DFT results

## O vacancy near the interface of amorphous Al$_2$O$_3$ on one-layer WSe$_2$, 3-coordinated site (all Al) in amorphous Al$_2$O$_3$, 2.5 Å away from interface 2
HSE06+D3(BJ) results
remark: one site in one model; shallow levels aren't counted; a lower structure may be missing
lowest-energy charge state when the Fermi level lies at the monolayer WSe$_2$ valence-band edge: 2 e
energetically most favourable defect charge with the Fermi level at the CB edge of a single WSe$_2$ layer: 0.00 e

## interstitial H near the h-BN/monolayer WSe$_2$ interface, 3.3 Å into the h-BN from interface 2, bonded to 1 N at charge +1, bonded to 2 B at charge -1
HSE06+D3(BJ) results
remark: one site in one model; shallow levels aren't counted; includes a wider rearrangement of the stack
lowest-energy charge state when the Fermi level lies at the monolayer WSe$_2$ valence-band edge: 1 e
energetically most favourable defect charge with the Fermi level at the CB edge of a single WSe$_2$ layer: -1 e